Compound, Case, Functional, Remark, ⁷¹Ga NMR quadrupolar coupling parameter C_Q [MHz]
amorphous-phase InGaZnO4, "Ga atom (bonded to 4 O; 3.74 Å from the defect) at an O vacancy (charge +2; the missing O was bonded to 3 In and 1 Ga; nearest metals In at 2.2 Å, Ga at 2.2 Å, In at 2.4 Å, In at 2.9 Å and Zn at 3.5 Å)", HSE06 on r²SCAN geometries, such values missed their lab check; a learned potential made the glass, 10.3